{"formula": "a parallel bilayer of InSe sliding from AbbA BccB to AbbA CaaC stacking", "case": "under a vertical pressure of 2 GPa, sites lettered from the bottom, anions in capitals", "xc": "LDA", "remark": "not checked against measurements", "2D elastic stiffness c11 (single layer) [N/m]": 57.5, "2D elastic stiffness c12 (single layer) [N/m]": 16.5}